DFT results

Formula & Symmetry & System & Functional & out-of-plane strain normal to (0001) [%] \\
\hline
NbPI & P$\bar{6}$m2 & (0001) biaxial strain, ε = +1.5% & PBE+D3(BJ) & -1.086 \\